First-principles data

* RuP (Pnma): r²SCAN maximum first-shell bond length around phosphorus 2.749 angstrom
* ordered Ga0.375Al0.625P0.125As0.875 (Pm), +1.6% uniaxial strain along [001]: HSE maximum first-shell bond length around phosphorus 2.416 angstrom, mean ε_trans -0.298 %